InGaZnO4 in a low-density amorphous state at 5.53 g/cm³, In atom (bonded to 5 O; 3.89 Å from the defect) at an O vacancy holding one H (charge +1; as H on metal; the missing O was bonded to 1 Ga and 2 Zn; nearest metals Ga at 1.7 Å, Zn at 2.0 Å, Ga at 3.0 Å, Zn at 3.1 Å and Ga at 3.7 Å) by r2SCAN meta-GGA (remark: not checked against measurements; a learned potential made the glass; without the cell's charged background, about 0.2 eV higher per unit of positive charge; with the core hole its sign may differ) → initial-state In 1s core-level binding energy shift relative to the In average in the defect-free film 0.39 eV, initial-state chemical shift of the In 1s XPS binding energy from the same atom's defect-free value 0.06 eV